Calculated properties

C22H14Br2N2 (Pnc2) was studied in r²SCAN+rVV10 shifted to the HSE06 gap, where its refractive index along the a axis at 589 nm equals 1.95, its RI at 589 nm (along b) equals 1.77 and its refractive index at 589 nm for light polarized along c equals 2.00.

FrZnCmSe3 (Cmcm) was studied in r²SCAN+rVV10 shifted to the HSE06 gap, where its refractive index along the a axis at 589 nm equals 2.53, its RI at 589 nm (along b) equals 2.38 and its refractive index at 589 nm for light polarized along c equals 2.54.

Within r²SCAN+rVV10 shifted to the HSE06 gap, K2LiScP2 (Ibam) is found to have a refractive index along the a axis at 589 nm of 2.62, a RI at 589 nm (along b) of 2.52 and a refractive index at 589 nm for light polarized along c of 2.92.

C8H5F2N3S (P21/c) was studied in r²SCAN+rVV10 shifted to the HSE06 gap, where its 589 nm refractive index along an indicatrix axis inclined at 30° to a equals 1.63, its principal refractive index at 589 nm (axis inclined 23° to c) equals 2.02 and its RI at 589 nm (along b) equals 2.22.

Ba2AmTaO6 (C2/m) was studied in r²SCAN shifted to the HSE06 gap, where its refractive index at 589 nm for light polarized almost perpendicular to the bc plane equals 2.03, its RI at 589 nm (along b) equals 2.08 and its principal refractive index at 589 nm (axis inclined 9° to c) equals 2.10.

RbCO2N5 (Cc) was studied in r²SCAN shifted to the HSE06 gap, where its principal refractive index at 589 nm (axis inclined 11° to c) equals 1.60, its RI at 589 nm (along b) equals 1.74 and its 589 nm refractive index along an indicatrix axis inclined at 15° to a equals 1.83.

Within r²SCAN shifted to the HSE06 gap, K3AmSb2O6 (P-3m1) is found to have an index of refraction at 589 nm for light polarized perpendicular to the c-axis of 1.92 and a refractive index at 589 nm for light polarized along c of 1.83.

Fr3V3O8 (P-3m1) was studied in r²SCAN+U shifted to the HSE06 gap, where its index of refraction at 589 nm for light polarized perpendicular to the c-axis equals 2.11 and its refractive index at 589 nm for light polarized along c equals 2.03.